RPBE//r2SCAN+rVV10 predicts that the ligand transfer F* + SiBr(CH3)3 → Br* + SiF(CH3)3, which hands Br to a top Si atom (originally bonded to 3 O and 1 F) on α-cristobalite SiO2(101) with 4.9 F per nm² (1.63 nm² cell) (remark: not checked against measurements) has an E_ads before reaction (negative = bound) of 0.26 eV, a ΔE (separated reactants → separated products) of 0.24 eV, a reaction energy from the separated reactants to the adsorbed products, before desorption of 0.44 eV and a ΔE_des of the gaseous product of -0.20 eV.